DFT results

DFT-r2SCAN predicts that GaAl4N5 (Cc) has a formation energy of -1.4 eV per atom.

r²SCAN+U gives NiMnO₂ (Pnnm) a shear modulus of 70 GPa and a Young's modulus of 185 GPa.